Computed values

Compound; Space group; Functional; Result
PSF3; P21/c; r²SCAN+rVV10; "effective hole mass along a direction 2° from the a axis 4.1 m₀; b-axis hole effective mass 7.7 m₀; m_h* (2° from c*) 50 m₀"
BaNiPtAl5; Imm2; DFT-r2SCAN; "stiffness matrix element C44 45.1 GPa; stiffness matrix element C55 49.9 GPa; stiffness matrix element C66 76.8 GPa"
Pb₈O₅(PO₄)₂; C2/m, #12; DFT-HSE06; calculated E_g 3.01 eV
V₅Fe₆Ga; Immm, #71; DFT-r2SCAN; "partial DOS of V 3d states at E_F per eV and V atom 0.81; partial DOS of Fe 3d states at E_F per eV and Fe atom 1.07; partial DOS of Ga 4s states at E_F per eV and Ga atom 0.018; partial DOS of Ga 4p states at E_F per eV and Ga atom 0.21"
Ce(SO4)2·4H2O; Fddd; r²SCAN+rVV10; "n(S 3p) per atom summed over filled states 1.2; centroid of the occupied S 3p PDOS (E_VBM = 0) -5.85 eV; n(O 2p) per atom summed over filled states 4.9; centroid of the occupied O 2p PDOS (E_VBM = 0) -2.93 eV"
SrMgPdGa; R3m, #160; DFT-r2SCAN; "stiffness matrix element C11 99.1 GPa; stiffness matrix element C12 46.7 GPa; stiffness matrix element C13 18.5 GPa; stiffness matrix element C33 66.6 GPa; stiffness matrix element C44 12.3 GPa; stiffness matrix element C14 -1.1 GPa"
SrZrTeO6; P312; DFT-r2SCAN; "hole effective mass m_h* in the (001) plane 8.2 m₀; hole effective mass along the c axis 9.7 m₀"
Ca₂LaAu₃; Cmmm, #65; DFT-r2SCAN; D(E_F) 0.59 per eV per atom
VCo₂Cu; Fm3̄m, #225; DFT-r2SCAN; "interband imaginary permittivity ε″ at 3 eV 18; interband imaginary permittivity ε″ at 5 eV 7.2"
Pb(NH₃)₂Br₂; C2/m, #12; r²SCAN+rVV10 shifted to the HSE06 gap; "direct absorption edge (α = 1 μm⁻¹) 4.24 eV; calculated blueshift of the absorption onset from the bandgap 0.23 eV; direct absorption edge (α = 10 μm⁻¹) 4.83 eV; absorption coefficient at 589 nm from direct transitions 0.00 per μm; ideal solar conversion efficiency of a 0.5 micron thick PV cell without phonon-assisted absorption 0.0 %"
ScTiPt2Cu2Al2; P-4m2; DFT-r2SCAN; "bare conduction-electron plasma energy E_p 3.55 eV; smallest principal Drude plasma energy ħω_p 3.49 eV; lowest-energy plasmon 15.54 eV; plasmonic quality factor −ε_1/ε_2 at 633 nm 0.01; solar absorptance of an opaque sample 48 %; visible transmittance T_vis at a film thickness of 10 nm 29 %"
Ba2TaOS3; Immm; DFT-r2SCAN; "n(Ba 5p) per atom summed over filled states 6.0; mean energy of the filled barium 5p states measured from the Fermi level -13.77 eV; n(Ta 5d) per atom summed over filled states 3.1; mean energy of the filled tantalum 5d states measured from the Fermi level -4.28 eV; n(O 2p) per atom summed over filled states 4.9; mean energy of the filled oxygen 2p states measured from the Fermi level -5.40 eV"
SbAs₃Se₆; P2₁/m, #11; r²SCAN+rVV10; "modulus of rigidity 11.2 GPa; elastic modulus 29.6 GPa; ν 0.32; mass density 5.31 g/cm3; bulk modulus B 24.0 GPa; universal anisotropy 9.7"
Nb₂FeCo₉; P4/mmm, #123; DFT-r2SCAN; "interband imaginary permittivity ε″ at 0.5 eV 50; interband imaginary permittivity ε″ at 0.75 eV 54; interband imaginary permittivity ε″ at 1 eV 50; interband imaginary permittivity ε″ at 1.25 eV 52; interband imaginary permittivity ε″ at 1.5 eV 46; interband imaginary permittivity ε″ at 2 eV 41"
HfTa2Sn; P21/m; DFT-r2SCAN; "σ_abs/V for a small spherical nanoparticle in water at λ = 400–700 nm 14 μm²/μm³; σ_abs/V for a small spherical nanoparticle in water at λ = 700–1350 nm 5.4 μm²/μm³"
Hf₂MnFe; P4/mmm, #123; DFT-r2SCAN; "σ_abs/V for a small spherical nanoparticle in water at λ = 400–700 nm 16 μm²/μm³; σ_abs/V for a small spherical nanoparticle in water at λ = 700–1350 nm 8.8 μm²/μm³"
TiFe₄Au; F4̄3m, #216; DFT-r2SCAN; "interband imaginary permittivity ε″ at 0.5 eV 77; interband imaginary permittivity ε″ at 0.75 eV 74; interband imaginary permittivity ε″ at 1 eV 60; interband imaginary permittivity ε″ at 1.25 eV 36; interband imaginary permittivity ε″ at 1.5 eV 39; interband imaginary permittivity ε″ at 2 eV 23"
SrCu₃Hf₄O₁₂; Im3̄, #204; DFT-r2SCAN; magnitude of the Cu spin magnetic moment with spin-orbit coupling 0.66 μ_B
PdPt2Al2; P4/mbm; DFT-r2SCAN; "reflectance at 450 nm 53 %; reflectance at 550 nm 54 %; reflectance at 633 nm 55 %; reflectance at 650 nm 55 %"
TlCa₂TaO₆; R3, #146; DFT-r2SCAN; "E_above_hull 32 meV atom⁻¹; cohesive energy of the solid 5.80 eV atom⁻¹; mass density 6.94 g/cm3; formation enthalpy with spin-orbit coupling -2.660 eV atom⁻¹"
Pd₃Cu₂Zn; P3̄m1, #164; DFT-r2SCAN; "Bader partial charge averaged over Pd sites -0.33 e; Bader partial charge averaged over Cu sites 0.23 e; Bader partial charge averaged over Zn sites 0.52 e"
Ca₃Y₄S₈; C2/m, #12; DFT-r2SCAN; volume per atom 23.2 Å^3/atom
Na₃H₂At; I4/mmm, #139; DFT-r2SCAN; "DOS effective mass m_d* of the conduction band 0.84 m₀; 300 K effective density of conduction-band states N_C 1.9e+19 cm⁻³; energy separation between the two lowest conduction bands 0.85 eV; hole eff. mass 1.1 m₀; m*_DOS,h 1.6 m₀; hole effective density of states (Nv) at 300 K 5.3e+19 cm⁻³"
HgInSCl; R3m, #160; r²SCAN+rVV10 shifted to the HSE06 gap; "index of refraction at 589 nm for light polarized perpendicular to the c-axis 2.80; n (E ∥ c, λ = 589 nm) 2.91"